Simulation summary

transfer of one fluorine atom from adsorbed MoF2 to the Mo/N-terminated β-Mo2N(001) surface to leave adsorbed MoF
functional: rev-vdW-DF2
d(Mo–F) at the transition state for the bond being cleaved: 2.72 angstrom
magnitude of the TS imaginary frequency with the slab atoms held fixed: 33 cm⁻¹
q_ads(TS), net Bader charge: -0.63 e
E_ZPE(TS) − E_ZPE(IS): -0.03 eV